Computed values

## Lu2CdS4 thiospinel, neutral Vac_Cd center, 28-atom cell
r2SCAN results
average displacement of first-nearest-neighbor atoms away from the defect site: 0.038 angstrom
max. displacement of host atoms: 0.040 angstrom

## Sb2AsS2 (#12), neutral Vac_Sb center (5-fold site), 30-atom cell
PBE+D3(BJ) results
average displacement of first-nearest-neighbor atoms away from the defect site: 0.093 angstrom
max. displacement of host atoms: 0.326 angstrom

## fcc Mg, neutral Vac_Mg center, 36-atom cell
PBEsol results
average displacement of first-nearest-neighbor atoms away from the defect site: -0.026 angstrom
max. displacement of host atoms: 0.030 angstrom

## Sn2SSe3 (#156), neutral Vac_S center, 24-atom cell
PBE+D3(BJ) results
average displacement of first-nearest-neighbor atoms away from the defect site: 0.044 angstrom
max. displacement of host atoms: 0.655 angstrom

## Ga4Al2N3P3 (#156), neutral P_Ga center (site 2 of 4), 36-atom cell
PBE results
average displacement of first-nearest-neighbor atoms away from the defect site: 0.146 angstrom
max. displacement of host atoms: 0.710 angstrom

## HfTiC2 (#166), neutral Vac_C center, 28-atom cell
r2SCAN results
average displacement of first-nearest-neighbor atoms away from the defect site: 0.097 angstrom
max. displacement of host atoms: 0.134 angstrom

## Hf3NbS8 (P2/m), neutral Nb-on-Hf antisite (site 1 of 3), 24-atom cell
PBE+D3(BJ) results
average displacement of first-nearest-neighbor atoms away from the defect site: -0.035 angstrom
max. displacement of host atoms: 0.040 angstrom

## ZrTa4C5 (C2/m), neutral Ta vacancy (site 2 of 2), 30-atom cell
PBE results
average displacement of first-nearest-neighbor atoms away from the defect site: 0.066 angstrom
max. displacement of host atoms: 0.086 angstrom